Calculated properties

Within LAK on r2SCAN geometries, an O atom (bonded to 1 In, 1 Ga and 1 Zn; 2.70 Å from the defect) at interstitial H (charge -1; as H on metal; nearest metals Zn at 1.7 Å, In at 1.8 Å, Zn at 2.9 Å, Ga at 3.2 Å and In at 3.4 Å) in melt-quenched amorphous InGaZnO₄ (quench rate 270 K/ps) (remark: such values missed their lab check; a learned potential made the glass; usually not the lowest form at this charge; includes a lasting rearrangement of the glass) is found to have a C_Q (e²qQ/h) of ¹⁷O of 5.56 MHz.